Computed values

When Rh2CuAl5 in Pm is calculated with PBEsol, the density of states within about 0.2 eV of the Fermi level is 0.279 states/eV per atom.

When W3Ag in Cmmm (pressurized to 3 GPa) is calculated with revPBE, the density of states within about 0.2 eV of the Fermi level is 0.598 states/eV per atom and the mean Fermi velocity is 5.478 10⁵ m/s.

We ran PBEsol on CoF3 in R-3c (sheared by +3.6% between the [11-20] and [0001] axes) and found that its density of states within about 0.2 eV of the Fermi level is 0.936 states/eV per atom, its spin polarisation near the Fermi level is -58.55 %, its largest spin moment on one atom is 1.725 μB and its shear stress is 2.528 GPa. Experimentally, unstrained CoF3 (rhombohedral VF3 type, R-3c) has an ordered moment of 4.4 μB (for Co, neutron diffraction).

When MnVC2 in P-6m2 is calculated with PBEsol, the density of states within about 0.2 eV of the Fermi level is 0.335 states/eV per atom.